hcp Ru(0001) with 7.9 C atoms per nm², deposited at random and annealed, mean of 2 samples, 101 Å² surface cell | DFT (r2SCAN) | mean Ru-C bond length between added atoms and the substrate: 1.94 Å